Calculated properties

PET-OMat-S (machine-learned potential) gives a sheet of TiSnSe4 (+1% biaxial strain in its plane) an energy relative to the unstrained cell of 1.671 meV/atom and a mean in-plane stress, positive in tension of 0.646 N/m. DFT-PBE predicts that ordered LiTa0.5Nb0.5O3 [R3] (+1% biaxial strain parallel to (11-20)) has an energy relative to the unstrained cell of 1.393 meV/atom and a mean in-plane stress, positive in tension of 2.362 GPa. PET-MAD-S 1.6+D3(BJ) (machine-learned potential) gives ordered GaSe0.25S0.75 [P3m1] (-0.8% biaxial strain parallel to (0001)) an energy relative to the unstrained cell of 1.080 meV/atom and a mean in-plane stress, positive in tension of -1.172 GPa. MEAM (force field) predicts that FeCo3 intermetallic [P4/mmm] (-1% biaxial strain parallel to (100)) has an energy relative to the unstrained cell of 4.066 meV/atom and a mean in-plane stress, positive in tension of -5.565 GPa. GFN1-xTB (tight binding) gives ordered AlP0.5As0.5 [P3m1] (uniaxially strained by +1% along [0001]) an energy relative to the unstrained cell of 0.742 meV/atom and a uniaxial stress, positive in tension of 1.091 GPa. GFN1-xTB (tight binding) gives Sn4Ge3Si3 [Imm2] (+0.75% uniaxial strain along [001]) an energy relative to the unstrained cell of 0.201 meV/atom and a uniaxial stress, positive in tension of 0.352 GPa. DFT (LDA) predicts that Ga2AlP3 [P3m1] (+2% uniaxial strain along [0001]) has an energy relative to the unstrained cell of 3.838 meV/atom and a uniaxial stress, positive in tension of 3.129 GPa. PET-OMat-S (machine-learned potential) gives auricupride (AuCu3) (under biaxial strain of +1.6% in the (001) plane, other dimensions fixed) an energy relative to the unstrained cell of 6.055 meV/atom and a mean in-plane stress, positive in tension of 4.309 GPa. DFT-PBEsol gives pyrochlore lanthanum dititanate [Fd-3m] (+3% biaxial strain parallel to (110)) an energy relative to the unstrained cell of 22.43 meV/atom and a mean in-plane stress, positive in tension of 9.326 GPa. DFT-PBE predicts that lead zirconium titanium oxide (Pb3ZrTi2O9) [Cmm2] (+2.25% [010]/[100] shear strain) has an energy relative to the unstrained cell of 1.192 meV/atom and a shear stress of 1.196 GPa. GFN1-xTB (tight binding) gives Si3GeSn2 [Imm2] (-1% uniaxial strain along [010]) an energy relative to the unstrained cell of 0.617 meV/atom and a uniaxial stress, positive in tension of -0.776 GPa. PET-MAD-S 1.6 (machine-learned potential) predicts that an atomically thin sheet of GeS (germanium(II) sulfide) (under an in-plane biaxial strain of +1.2%) has an energy relative to the unstrained cell of 1.665 meV/atom and a mean in-plane stress, positive in tension of 0.521 N/m. DFT-PBE gives niobium titanium nitride (Nb4TiN5) [I4/mmm] (+1% biaxial strain parallel to (100)) an energy relative to the unstrained cell of 3.313 meV/atom and a mean in-plane stress, positive in tension of 4.799 GPa. PET-MAD-S 1.6 (machine-learned potential) predicts that Cd3S2Se [P2/m] (under biaxial strain of -2.4% in the (001) plane, other dimensions fixed) has an energy relative to the unstrained cell of 13.76 meV/atom and a mean in-plane stress, positive in tension of -4.612 GPa. SevenNet-l3i5 (machine-learned potential) predicts that hafnium zirconium titanium nitride (HfZrTiN3) [P3m1] (uniaxially strained by +0.5% along [0001]) has an energy relative to the unstrained cell of 0.242 meV/atom and a uniaxial stress, positive in tension of 1.393 GPa. PET-OMAD-S (machine-learned potential) gives BaSrScNbO6 [P4/nmm] (-1.2% uniaxial strain along [110]) an energy relative to the unstrained cell of 1.787 meV/atom and a uniaxial stress, positive in tension of -3.587 GPa.